DFT results

We ran HSE on V<sub>N</sub>–Sc<sub>Al</sub> in AlN (lowest-energy structure taken separately for each charge) (remark: not checked against measurements) and found that its transition level above the valence band top at a hydrostatic volume change of -1.5% (+1/0) is 3.628 eV, its transition level above the valence band top at a hydrostatic volume change of +1.5% (+1/0) is 3.623 eV, its transition level above the valence band top at -2% biaxial strain in the (001) plane (+1/0) is 3.860 eV, its transition level above the valence band top at +2% biaxial strain in the (001) plane (+1/0) is 3.403 eV, its transition level above the valence band top at -1% strain under uniaxial stress along [100] in the most favourable orientation (+1/0) is 3.675 eV and its transition level above the valence band top at +1% strain under uniaxial stress along [100] in the most favourable orientation (+1/0) is 3.555 eV. We ran transition-state theory on r²SCAN+rVV10 on the etch step (*N)2(*NH)SiH + HF(g) + H2O(g) → (*N)2SiHF···*NH2 + H2O(g) (HF adding across the Si-N back bond (to *NH), with H2O as the proton's relay) on β-Si3N4(0001) with 6.0 Si-H and 6.0 NH per nm² (1.50 nm² cell) (remark: this method missed its lab check on barriers; a lower path may exist) and found that its log10 of the rate constant of crossing the barrier in s⁻¹ (from the adsorbed state, 25 °C) is -6.3, its log10 of the rate constant of crossing the barrier in s⁻¹ (from the adsorbed state, 250 °C) is 1.1 and its log10 of the rate constant of crossing the barrier in s⁻¹ (from the adsorbed state, 600 °C) is 4.9. We ran RPBE on r²SCAN+rVV10 geometries on a wurtzite-phase Al<sub>0.75</sub>Y<sub>0.25</sub>N (0001) layer between two grounded Zr (0001) contacts (monodomain film with 8 cation planes, chemically ordered with the minority cation in zigzag chains, lattice mismatch taken up by straining the hcp Zr) (remark: the same calculation in r2SCAN+rVV10 missed its lab check; an interface reacted; a band edge is near the Fermi level in r2SCAN+rVV10, so carriers may spill into the film; includes any change in the interface's bonding) and found that its change in the electron barrier on polarization switching (pointing away from the electrode minus toward it) is -1.12 eV. We ran GGA-PBEsol on a free-standing 1.1 nm thick (110) film of Co (space group Fm-3m) (9 atomic layers) (remark: not checked against measurements) and found that its excess energy over the bulk crystal (0 K) is 0.340 eV/atom and its excess energy per nominal surface area (0 K) is 2.89 J/m². We ran PBEsol (partly with r²SCAN force constants) + T-matrix and Boltzmann transport on a Pd<sub>C</sub> center in 4H-SiC (4H, C(h) site, neutral defect, directionally averaged) (remark: the same calculation in r2SCAN missed its lab check; from a small supercell, whose images affect the defect strongly) and found that its lattice thermal conductivity at 300 K (1e17 defects/cm³) is 419 W/(m K), its lattice thermal conductivity at 300 K (1e18 defects/cm³) is 384 W/(m K), its lattice thermal conductivity at 300 K (1e19 defects/cm³) is 278 W/(m K) and its lattice thermal conductivity at 300 K (1e20 defects/cm³) is 124 W/(m K). We ran optB86b-vdW on r²SCAN geometries on vacancy-mediated migration of Ca in MoC (space group No. 187) (substituting for Mo, as a complex with a vacant Mo site) (remark: the same calculation in r2SCAN missed its lab check) and found that its activation energy of diffusion at a fixed vacancy concentration is 2.39 eV. When the reaction Zr* + 4 F* + CH3COOH(g) → Zr vacancy + ZrF3(CH3COO)(g) + HF(g) at a top Zr atom (originally bonded to 6 F) on β-ZrF<sub>4</sub>(100) surface (simulation cell with a 1.54 nm² cross-section parallel to the surface) is calculated with rev-vdW-DF2//r²SCAN+rVV10 (remark: r2SCAN+rVV10 missed its lab check on which materials etch), the overall reaction energy per atom removed is 2.73 eV. When a shorted capacitor of wurtzite Al0.67Sc0.33N (0001) on Pt(111) and under Hf-ended HfN(111) (8 cation planes thick, ordered alloy with zigzag chains of the rarer cation, fcc Pt and rock-salt HfN strained to fit the film, abrupt single-domain model) is calculated with PBEsol on r²SCAN+rVV10 geometries (remark: not checked against measurements; a band edge may be pinned at the Fermi level; such voltages were far off in lab checks, mostly with the wrong sign), the built-in voltage (top electron barrier minus bottom, at zero displacement field) is -1.20 V. When Cr on Hf's site in HfZrO4 (space group Pc) (polar orthorhombic phase, Hf and Zr in alternate (001) planes, charge +1, spin 1/2, about C1 symmetry, nucleus: O with 1 Cr at 1.61 Å, 1 Hf at 2.61 Å and 1 Zr at 2.70 Å, 1.61 Å from the atom with the most spin) is calculated with r²SCAN on HSE06 geometries (remark: may be spin-contaminated; in a test radical the isotropic part was over 25% off the all-electron value), the isotropic ¹⁷O hyperfine coupling a is 18.3 MHz and the axial ¹⁷O hyperfine coupling b (A∥ = a + 2b) is -8.38 MHz. We ran rev-vdW-DF2//r²SCAN+rVV10 on the reaction In* + 3 F* + Hdmae(g) → In vacancy + InF2(dmae)(g) + HF(g) (dmae = 2-dimethylaminoethoxide) at a top In atom (originally bonded to 6 F) on InF3(01-12) (1.17 nm² cell) (remark: r2SCAN+rVV10 missed its lab check on which materials etch) and found that its overall reaction energy per atom removed is 3.49 eV. When the V_Si–S complex in ZrSi<sub>2</sub> (space group No. 63) (lowest-energy Si site, S coordinated by 8 Si and 4 Zr) is calculated with r²SCAN+rVV10 on rescaled r²SCAN geometries (remark: not checked against measurements; includes the vacancy's move to another kind of site), the binding energy of interstitial S to the vacancy (positive if they attract, without zero-point energy) is 3.75 eV and the binding energy of interstitial S to the vacancy (positive if they attract, with zero-point energy from r2SCAN) is 3.75 eV. When the MoI<sub>2</sub>* + H* → MoI* + HI* reaction on the tetragonal polymorph of MoSi<sub>2</sub>, (110) surface, Mo/Si-terminated is calculated with r²SCAN+rVV10//rev-vdW-DF2 (remark: the same calculation in rev-vdW-DF2 missed its lab check; a lower path, on which other bonds change too, may exist), the activation barrier from the separately adsorbed reactants is 2.12 eV. When the second intermediate in the aqueous oxidation of the Si-Si bond of SiF3-SiH2OH (a cluster model of silicon) by H2O2 (3 further explicit waters, etchant at 1 mol/L, multistep oxidation; at this point: adduct) is calculated with ωB97M-V/SMD//B3LYP-D4, the Si-Si Wiberg bond order (bond to the leaving group) is 0.86, the intrinsic atomic orbital charge on the central Si is 1.62 e, the intrinsic atomic orbital charge on the leaving Si is 0.73 e and the Si-O Wiberg bond order (new bond) is 0.46. When CH3CH2O adsorbed on Rh(111) precovered with 3.0 PF3 per nm² (1.01 nm² cell) is calculated with RPBE//rev-vdW-DF2 (remark: the same calculation in rev-vdW-DF2 missed its lab check on clean surfaces), the formation energy (against CH4(g), H2O(g) and H2(g)) is 2.40 eV and the change in adsorption energy from the clean surface (positive if weaker) is 0.07 eV. When Al-site-doped AlSb (F-43m) with 2.7×10²⁰ C atoms per cm³ (1.56% of that sublattice) (periodic doping, neutral charge state, lattice vectors held at pristine r2SCAN+rVV10 values, SOC off) is calculated with r²SCAN (remark: not checked against measurements), the calculated mean energy of the impurity band in the gap (above the valence band edge) is 0.65 eV, the calculated bottom of the impurity band in the gap (above the valence band edge) is 0.32 eV, the calculated top of the impurity band in the gap (above the valence band edge) is 0.74 eV, the filling of the impurity band in the gap is 51 %, the share on C of the impurity band in the gap is 16 % and the share on C's neighbors of the impurity band in the gap is 47 %. When a surface Ti atom (bonded to 5 N, and to Si of the adsorbate; 0.1 Å below the adsorbate-free surface's top heavy atom; one of 2 alike) beside the adsorbed product of the step Si2Cl6 → SiCl3* + SiCl3* (SiCl3 = trichlorosilyl) on clean TiN(100) surface (coverage = 0.86/nm2) is calculated with PBEsol ΔSCF on r²SCAN+rVV10 geometries (remark: its lab check passed, but had no case like this; its calibration, in a metal, may not carry over; the product may have lower forms), the core-level Ti 2p3/2 binding energy (from the Fermi level, calibrated to one measured line) is 454.73 eV. When W-for-Ni substitution at the NiAl(110)‖bilayer-graphene coincidence interface (solute density one per 1.04 nm², 9:20 coincidence cell, 30° rotation, graphene strained by 0.8% and -1.2%) is calculated with rev-vdW-DF2 (remark: the same calculation in r2SCAN missed its lab check; an idealized interface, with no sites tried inside the graphene), the Rice-Wang change in the work of separation per solute atom (negative if embrittling) (solute on the NiAl fracture surface) is 0.05 eV. When a Si vacancy near the interface of HfO<sub>2</sub>/SiO<sub>2</sub> on Si (110) (2.7 Å into the Si from interface 4, the lower (110) face of Si against SiO2, at a site bonded to 4 Si) is calculated with HSE (remark: one site in one model; this method missed its lab check), the isotropic Si-29 hyperfine coupling of the atom with the most spin (charge state -1) is -285.0 MHz. When N<sub>2</sub>O(ads) → N<sub>2</sub>(ads) + O(ads) on Ru(0001) with 2.9 nm⁻² of preadsorbed trimethylenemethane (1.02 nm² cell, tmm: trimethylenemethane) is calculated with r²SCAN+rVV10//rev-vdW-DF2 (remark: not checked against measurements), the reaction energy (each species adsorbed separately) is -2.68 eV. We ran r²SCAN+rVV10 on monoclinic (P21/c) Hf0.5Zr0.5O2 with Si on 6.25% of the cation sites and Ce on 6.25% of the cation sites (stress-free, one quasi-random Hf14Zr14Si2Ce2O64 cell) (remark: the monoclinic phase is strongly distorted) and found that its mean Bader charge of Si is 3.29 e, its mean Bader charge of Hf is 2.72 e, its mean Bader charge of Zr is 2.68 e, its mean Bader charge of Ce is 2.42 e and its mean Bader charge of O is -1.36 e. We ran PBEsol ΔSCF on r²SCAN+rVV10 geometries on a Cl atom (bonded to Ga; one of 5 alike) of intact adsorbed Ga2Cl6 on α-cristobalite SiO<sub>2</sub>(101) slab with single (Q3) silanols at a coverage of 4.9 nm⁻² (coverage = 0.61/nm2) (remark: its lab check passed, but had no case like this; partly dissociated, with a bond stretched by over 18%) and found that its core-level Cl 2p3/2 binding energy (from the vacuum level of the adsorbate-free surface, calibrated to one measured line) is 205.27 eV. When V<sub>B</sub>–C<sub>B</sub> in cubic BN (charge +1, spin 3/2, about Cs symmetry, nucleus: B with 4 N at 1.53 to 1.58 Å, 1.53 Å from the atom with the most spin, mean of 4 alike) is calculated with r²SCAN on HSE06 geometries (remark: in a test radical the isotropic part was over 25% off the all-electron value), the isotropic ¹¹B hyperfine coupling a is -7.41 MHz and the axial ¹¹B hyperfine coupling b (A∥ = a + 2b) is 1.02 MHz. When a Hg<sub>Ge</sub> center in argutite (GeO<sub>2</sub>) (charge -1, spin 1/2, about D2h symmetry, nucleus: O with 2 Ge at 1.83 to 1.85 Å and 1 Hg at 2.09 Å, 2.09 Å from the atom with the most spin, mean of 4 alike) is calculated with PBEsol on HSE06 geometries, the isotropic ¹⁷O hyperfine coupling a is -46.3 MHz, the axial ¹⁷O hyperfine coupling b (A∥ = a + 2b) is -25.4 MHz, the quadrupole coupling eQVzz/h of ¹⁷O is 8.42 MHz and the net spin on the atom (in its Voronoi cell) is 0.152 electrons. We ran r²SCAN ΔSCF on r²SCAN+rVV10 geometries on a Si atom (in C4H12NSi; bonded to 2 H and N, and to O of the surface) of the adsorbed product of the step O-H* + SiH2(NEt2)2 → O-SiH2(NEt2)* + HNEt2 on monoclinic HfO<sub>2</sub>(-111) hydroxylated to 2.3 bridged and 2.3 terminal OH groups/nm² (coverage = 0.76/nm2) (remark: not checked against measurements; the product may have lower forms) and found that its core-level Si 2p3/2 binding-energy shift (relative to Si bonded to 2 H and 2 N in gaseous SiH2(NEt2)2) is 0.05 eV, its initial-state part of the Si 2p3/2 shift (relative to Si bonded to 2 H and 2 N in gaseous SiH2(NEt2)2) is 1.08 eV and its final-state (screening) part of the Si 2p3/2 shift (relative to Si bonded to 2 H and 2 N in gaseous SiH2(NEt2)2) is -1.03 eV. When interstitial Mg in zinc-blende AlP (space group F-43m) (charge +2) is calculated with HSE06 (partly with r²SCAN force constants) + T-matrix (remark: not checked against measurements; the defect's scattering is probably a little low; a charged defect's resonance can depend on the cell's size), the lowest resonant phonon-scattering frequency (sharp or broad, from the scattering phase shifts) is 6.4 THz. We ran r²SCAN+rVV10 on an F atom (bonded to C; one of 6 alike) of intact adsorbed hexafluoroacetylacetone (enol) on clean InP(110) surface (coverage = 0.68/nm2) and found that its bond length F-C is 1.33 Å and its height above the adsorbate-free surface's top heavy atom is 3.0 Å. We ran r²SCAN+rVV10 on a top Co atom (originally bonded to 5 O) carrying 1 acnac (the surface has 1 H on its O atoms; acnac = 4-iminopent-2-en-2-olate) on clean CoO(100) surface (simulation cell with a 1.42 nm² cross-section parallel to the surface) (remark: another spin state is close in energy) and found that its Bader charge of the Co atom is 1.33 e, its total Bader charge of the ligands is -0.69 e, its outward displacement of the Co atom is 0.12 Å, its length of the Co atom's shortest bond to the surface is 2.07 Å and its number of the Co atom's remaining bonds to the surface is 3. When Pd on Zr's site in monoclinic ZrO2 (space group P21/c) (charge -3, spin 1/2, about C1 symmetry, nucleus: Zr with 7 O at 1.96 to 2.31 Å, 3.69 Å from the atom with the most spin) is calculated with PBEsol on HSE06 geometries (remark: hardly checked against measurements for such a metal; the isotropic part lacks core polarization), the axial ⁹¹Zr hyperfine coupling b (A∥ = a + 2b) is 0.83 MHz. We ran PBEsol (partly with r²SCAN force constants) + T-matrix and Boltzmann transport on Zr on Al's site in AlSb (space group F-43m) (charge +1, no free-carrier scattering, 1e20 defects/cm³, 300 K, relaxation-time approximation) (remark: the same calculation in r2SCAN missed its lab check on dopants that give free carriers; the defect's scattering is probably a little low) and found that its phonon frequency (below which 50% of the heat is carried) is 1.1 THz and its phonon mean free path (below which 50% of the heat is carried) is 170 nm. When an O vacancy holding one H in amorphous Sn-Zn oxide (Sn:Zn = 1:2) (charge -1, with H bonded to Zn at 1.64 Å, Zn at 1.73 Å, Zn at 2.01 Å, and 2.45 Å from the nearest O) is calculated with r²SCAN (remark: a learned potential made the glass; this method's wavenumbers just missed their lab check), the highest harmonic wavenumber of H is 1558 cm-1 and the Bader charge of H is -0.44 e. We ran r²SCAN ΔSCF on Be<sub>i</sub>–P<sub>N</sub> in GaN (charge +2, atom: Be with 3 N at 1.70 Å and 6 Ga at 2.27 to 2.59 Å, part of the defect) (remark: such values missed their lab check, which had only other elements; functionals differ on Be's initial-state shifts) and found that its initial-state part of the Be 1s shift (relative to Be on Ga's site at charge -1) is 3.05 eV and its final-state (screening) part of the Be 1s shift (relative to Be on Ga's site at charge -1) is -0.09 eV. When the surface reaction SiH<sub>2</sub>Cl<sub>2</sub>* → SiH<sub>2</sub>Cl* + Cl* on silicon-terminated NiSi<sub>2</sub>(111) precovered with 1.7 PF<sub>3</sub>/nm² (1.15 nm² of surface per periodic cell) is calculated with optB88-vdW//rev-vdW-DF2 (remark: not checked against measurements; an adsorbed state may be short-lived), the reaction energy (each species adsorbed separately) is -1.02 eV.